Calculated properties

crystal  space group  theory  result
orthorhombic Ba2InScSe5  Cmc21  r2SCAN+rVV10  average Bader volume of Ba 26.7 Å³; average Bader volume of Sc 11.4 Å³; average Bader volume of In 19.8 Å³; average Bader volume of Se 34.7 Å³
trigonal CuH6Na2Rh  P-3m1  r²SCAN  average Bader volume of Na 10.0 Å³; average Bader volume of Rh 17.5 Å³; average Bader volume of Cu 17.5 Å³; average Bader volume of H 9.4 Å³
orthorhombic Mg5Pd6Ti  Cmmm  r²SCAN  average Bader volume of Mg 5.5 Å³; average Bader volume of Ti 10.1 Å³; average Bader volume of Pd 25.2 Å³
HfTi3Se  Pnma  r²SCAN  average Bader volume of Hf 20.7 Å³; average Bader volume of Ti 15.2 Å³; average Bader volume of Se 21.8 Å³